DFT results

| formula | symmetry | system | functional | remark | result | measured |
|---|---|---|---|---|---|---|
| B2NP | R3m | - | GGA-PBEsol | - | theoretical energy separation between the highest filled and lowest empty states 0.056 eV | - |
| 4H-tin(IV) sulfide | - | atomically thin sheet, 2-layer-thick film | MACE-MPA-0+D3(BJ) (machine-learned potential) | - | cleavage energy 0.37 J/m² | - |
| rock-salt silver(I) chloride | - | - | PBE+D3 | - | theoretical min. direct gap 2.899 eV | smallest direct gap = 5.15 eV |
| Ge$_{2}$BiSbTe$_{5}$ | Cm | (010) facet, 12.1 Å thick film | HSE06@PBE | - | electron affinity 3.83 eV | - |
| lanthanum yttriate | P2$_{1}$/m | (010) facet, 3.8 Å thick film | PBE0@PBE | - | theoretical min. direct gap 5.569 eV | - |
| NaBiO3 | R-3c | - | AM05 | - | formation energy from the elements -1.00 eV atom⁻¹ | - |
| Co$_{2}$ZrSi$_{2}$ | I4/mmm | (100) facet, 7.4 Å thick film | GGA-PBE | - | mean density of states in a window of roughly ±0.2 eV centred on E$_{F}$ 1.008 states/eV per atom | - |
| germanium(IV) nitride | I$\bar{4}$3d | - | GGA-PBE | - | highest Γ-point phonon frequency of the simulation cell 810.9 1/cm | - |
| In$_{2}$GaAlSb$_{4}$ | P3m1 | Zn substituting for In (ZnIn) (site 1 of 2), biaxially strained by -2.4% in the ordered crystal's own (0001) plane, 1 out of 8 | GGA-PBEsol | - | energy of substitution -0.09 eV | - |
| Hg$_{3}$Zn$_{3}$Se$_{3}$Te$_{2}$S | P31m | - | DFT-LDA | doubtful: it includes the strain energy of another functional's geometry | formation energy from the elements -0.34 eV atom⁻¹ | - |
| RhO2 | P42/mnm | (001) surface, 6.2 Å film | GGA-PBEsol | - | valence band maximum below the vacuum level 5.55 eV | - |
| Ge$_{2}$SiC | Pmn2$_{1}$ | (100) facet, 4.6 Å thick film | r2SCAN+SOC | - | E$_{vac}$ − E$_{F}$ 4.93 eV | - |
| simple cubic germanium | - | (111) facet, 6.2 Å thick film | GGA-PBEsol | doubtful | mean nearest-neighbour distance 2.460 Å; separation of the closest pair of atoms 2.460 Å | - |
| vanadium(IV) selenide | - | atomically thin sheet | GGA-PBEsol | - | mean density of states in a window of roughly ±0.4 eV centred on E$_{F}$ 0.625 states/eV per atom | - |
| Ga$_{3}$AlN$_{4}$ | P3m1 | Mg substituting for Al (MgAl), substitution level 1/4 | GGA-PBEsol | - | energy of substitution 3.07 eV | - |
| Cd$_{2}$AsCl | R3m | - | PET-OMat-S (machine-learned potential) | without LO-TO splitting | top zone-centre optical mode 202 1/cm | - |